Relaxed structures from a DFT study of C on O's site next to Nb on Hf's site in HfO2 (P21/c); on the O site with 4 Hf at a mean 2.20 Å

They can include metastable forms, forms that only their symmetry keeps from distorting, and reference structures, such as a clean host or a free molecule. Many lattices were held, and may come from another functional. Learned potentials proposed many of the starting structures, and made any amorphous part.

A supercell with the defect (1 C, 47 Hf, 1 Nb and 95 O atoms, charge -2, net moment 1 μB), relaxed in HSE06:
144
Lattice="-4.2489 10.3633 -5.2169 4.2489 10.3633 5.2169 11.0918 -5.1816 -5.2374" pbc="T T T"
Nb 7.678 5.337 -8.972
O 6.123 6.534 -7.928
O 6.629 3.848 -7.663
O 6.66 9.034 -7.733
O 8.496 0.889 -7.054
O 8.485 11.236 -7.051
O 8.461 6.025 -7.012
O 3.35 6.054 -7.025
Hf 5.087 4.971 -6.759
Hf 5.086 10.147 -6.76
Hf 7.302 2.372 -6.319
Hf 7.309 7.538 -6.336
Hf 2.187 7.556 -6.305
O -1.146 8.601 -6.057
O 8.992 -1.675 -6.015
O 3.901 3.472 -6.014
O 9.019 3.458 -6.023
O 3.911 8.641 -6.03
O 9.028 8.634 -6.044
O 10.774 -3.793 -5.403
O 10.847 1.271 -5.353
O 5.736 1.262 -5.345
O 0.647 6.423 -5.337
O 5.738 6.441 -5.333
O 10.856 6.435 -5.348
O 0.625 11.611 -5.339
O 5.718 11.622 -5.345
O 10.846 11.571 -5.343
O 6.21 3.927 -5.091
O 1.122 9.107 -5.104
O 6.222 9.114 -5.127
O 8.047 12.066 -4.455
O 8.046 1.718 -4.424
O 2.942 6.904 -4.416
O 8.04 6.907 -4.425
O -2.191 12.076 -4.446
O 2.928 12.084 -4.421
Hf 4.66 7.993 -4.15
Hf 9.768 7.981 -4.154
Hf 9.828 13.234 -4.176
Hf 9.784 -2.38 -4.149
Hf 4.649 2.811 -4.141
Hf 9.766 2.81 -4.149
Hf -0.478 7.994 -4.142
Hf -0.499 13.153 -4.144
Hf 4.649 13.17 -4.146
Hf 6.877 0.216 -3.701
Hf 11.988 0.224 -3.715
Hf 1.758 5.4 -3.696
Hf 6.87 5.401 -3.702
Hf 12.002 5.391 -3.691
Hf 1.751 10.576 -3.695
Hf 6.89 10.594 -3.722
Hf 11.991 10.586 -3.723
Hf 6.879 15.761 -3.697
O 8.589 -0.863 -3.415
O 3.476 4.312 -3.409
O 8.579 4.309 -3.422
O -1.612 9.483 -3.396
O 3.481 9.498 -3.427
O 8.596 9.49 -3.429
O 3.473 14.67 -3.428
O 8.561 14.667 -3.395
O 5.314 1.34 -2.733
O 10.418 1.332 -2.742
O 0.201 6.519 -2.725
O 5.305 6.518 -2.728
O 10.403 6.512 -2.743
O 0.191 11.698 -2.721
O 5.312 11.698 -2.739
O 10.442 11.697 -2.734
O 5.299 16.883 -2.734
O 5.792 -1.336 -2.505
O 10.88 3.845 -2.514
O 0.672 3.851 -2.496
O 5.78 3.852 -2.492
O 0.691 9.033 -2.492
O 5.788 9.023 -2.52
O 10.897 9.023 -2.512
O 0.665 14.204 -2.493
O 5.774 14.21 -2.502
O 2.526 0.878 -1.84
O 7.611 0.87 -1.81
O 7.613 6.049 -1.815
O 2.504 6.058 -1.811
O 12.709 6.065 -1.821
O 2.508 11.236 -1.818
O 7.62 11.239 -1.827
O 2.495 16.383 -1.823
Hf 4.217 -0.224 -1.536
Hf -0.895 4.964 -1.522
Hf 4.217 4.965 -1.521
Hf 9.334 4.966 -1.538
Hf -0.917 10.143 -1.536
Hf 4.227 10.147 -1.547
Hf 9.342 10.154 -1.55
Hf -0.887 15.329 -1.523
Hf 4.198 15.337 -1.534
Hf 1.325 2.355 -1.082
Hf 6.434 2.376 -1.084
Hf 11.568 2.375 -1.086
Hf 1.324 7.564 -1.087
Hf 6.441 7.559 -1.097
Hf 11.564 7.554 -1.096
Hf 1.322 12.731 -1.083
Hf 6.445 12.745 -1.096
Hf 1.287 17.985 -1.06
O 3.04 3.467 -0.808
O 8.15 3.462 -0.815
O 13.198 3.511 -0.816
O 8.161 8.642 -0.826
O 3.047 8.65 -0.813
O 3.047 13.813 -0.803
O 4.877 6.439 -0.121
O 9.983 6.442 -0.131
O 4.881 11.616 -0.133
O 5.342 3.92 0.114
O 10.447 3.932 0.106
O 0.242 3.959 0.111
O 0.239 9.104 0.118
O 5.363 9.11 0.069
O 10.456 9.12 0.102
O 0.25 14.265 0.119
O 5.353 14.28 0.116
C 0.314 19.532 0.113
O 2.072 6.9 0.789
O 7.181 6.907 0.79
O 12.282 6.918 0.8
O 2.082 12.064 0.794
O 7.189 12.085 0.78
O 2.127 17.195 0.776
Hf 3.791 7.998 1.076
Hf 8.903 7.988 1.067
Hf 3.791 13.166 1.083
Hf 6.003 5.403 1.539
Hf 6.012 10.573 1.505
O 2.607 4.31 1.801
O 2.602 9.467 1.815
O 7.745 9.504 1.778
O 2.604 14.643 1.824
O 4.419 6.518 2.49
O 4.469 11.697 2.474
O 4.95 9.027 2.629
Hf 3.407 10.142 3.735
